DFT results

Compound	Case	Functional	Remark	Total-energy change from separated reactants to separated products [eV]
Ge dangling bond backed by two Si and one Ge near the interface of SiO2 on relaxed Si0.5Ge0.5(001)	0.5 Å into the Si0.5Ge0.5 from interface 2, total charge 0, reaction: Ge• + H2 → Ge-H + H	r2SCAN+rVV10	one path at one site in one model; the same calculation in HSE06 missed its lab check	1.45
Si DB (Si2O≡Si•) near the Si(001)/nitrided SiO2/HfO2 interface	0.4 Å into the Si from interface 1, the upper (001) face of Si against SiO2, total charge 0, reaction: Si• + H2 → Si-H + H	r2SCAN+rVV10	one path at one site in one model; the same calculation in HSE06 missed its lab check	1.00